TiCl₄ on fluorinated β-phase Ga₂O₃(010) with terminal and bridging F densities of 2.9 and 8.7 nm⁻², intact molecule, surface coverage 0.73 nm^-2 by r2SCAN+rVV10 (remark: the surface is metastable, as it has a lower form) -> Bader charge on the adsorbate (net, positive for electron loss) 0.15 e, adsorption-induced vacuum level shift -0.51 eV
BMe3 adsorbed on TiN(111), with a full layer of NH in the places of the next N, coverage 1.08 per nm², intact by r2SCAN+rVV10 (remark: an idealized termination) -> Bader charge on the adsorbate (net, positive for electron loss) -0.01 e, ΔΦ_ads 0.00 eV
1,3-dimethylimidazol-2-ylidene adsorbed on amorphous SiO2 with 4.1 OH per nm², intact molecule, surface coverage 0.69 nm^-2 by r2SCAN+rVV10 (remark: one small patch, and a learned potential made the glass; the surface is metastable, as it has a lower form; at best metastable, as a reacted form is lower in r2SCAN+rVV10) -> Bader charge on the adsorbate (net, positive for electron loss) 0.11 e, adsorption-induced vacuum level shift -1.23 eV
AlF₂ adsorbed on the Rh (211) facet by rev-vdW-DF2 -> Bader charge on the adsorbate (net) 0.51 e, adsorption-induced work function change at a coverage of one adsorbate per 1.07 nm² 0.60 eV, highest harmonic vibrational frequency of the adsorbate 771 cm^-1
Mo(NMe2)4 adsorbed on Si0.5Ge0.5(100)-(2×1), with one H on each dimer atom, coverage 0.82 per nm², intact by r2SCAN+rVV10 (remark: the gap nearly closes, so it's sensitive to the cell and method; one random arrangement of the alloy) -> Bader charge on the adsorbate (net, positive for electron loss) 0.09 e, adsorption-induced vacuum level shift -0.57 eV
CH₃CH on the Sc/Si-terminated ScSi(010) surface (c < a < b setting) by rev-vdW-DF2 -> Bader charge on the adsorbate (net) -1.30 e, adsorption-induced work function change at a coverage of one adsorbate per 1.16 nm² 0.11 eV, highest harmonic vibrational frequency of the adsorbate 2911 cm^-1
Mo((CH3)3CNH)(NH3) adsorbed on Mo/N-terminated β-Mo2N(001) by rev-vdW-DF2 -> Bader charge on the adsorbate (net) 0.02 e, adsorption-induced work function change at a coverage of one adsorbate per 1.08 nm² -1.28 eV, highest harmonic vibrational frequency of the adsorbate 3417 cm^-1
RuO₄ on clean RuO₂(110), intact molecule, surface coverage 0.85 nm^-2 by r2SCAN+rVV10 (remark: the slab's magnetism is unchecked; the slab's magnetism is probably much exaggerated) -> Bader charge on the adsorbate (net, positive for electron loss) -0.66 e, ΔΦ_ads 0.58 eV, unsigned net spin moment of the adsorbate by Hirshfeld population analysis 0.79 Bohr magnetons
SiH₄ adsorbed on the fluorinated wurtzite ZnO(101̄0) surface with a surface F density of 11.9 nm⁻², intact molecule, surface coverage 0.75 nm^-2 by r2SCAN+rVV10 (remark: the surface is metastable, as it has a lower form) -> Bader charge on the adsorbate (net, positive for electron loss) 0.07 e, adsorption-induced vacuum level shift -0.29 eV
Co(cyclo[CCHCHCHCH])Cp adsorbed on Co/Si-terminated CoSi(100) by rev-vdW-DF2 -> Bader charge on the adsorbate (net) -1.09 e, adsorption-induced work function change at a coverage of one adsorbate per 1.56 nm² -0.78 eV, highest harmonic vibrational frequency of the adsorbate 3152 cm^-1
CH₃CC adsorbed on the Mo (321) facet by rev-vdW-DF2 -> Bader charge on the adsorbate (net) -1.39 e, adsorption-induced work function change at a coverage of one adsorbate per 1.11 nm² -0.17 eV, highest harmonic vibrational frequency of the adsorbate 2969 cm^-1
SiF on the Si-terminated (111) surface of C54-phase TiSi₂ by rev-vdW-DF2 -> Bader charge on the adsorbate (net) -0.34 e, adsorption-induced work function change at a coverage of one adsorbate per 1.36 nm² 0.15 eV, highest harmonic vibrational frequency of the adsorbate 815 cm^-1